## m-ZrO$_{2}$, Si–Si complex (SiZr–SiZr), charge -1, spin 1/2, about C1 symmetry, nucleus: Zr with 7 O at 2.03 to 2.31 Å, 5.79 Å from the atom with the most spin
PBEsol on HSE06 geometries results
remark: hardly checked against measurements for such a metal; this charge is never the stable one; the orbital term is left out, and may be large; the isotropic part lacks core polarization
⁹¹Zr anisotropic hyperfine coupling constant b (A∥ = a + 2b): 0.78 MHz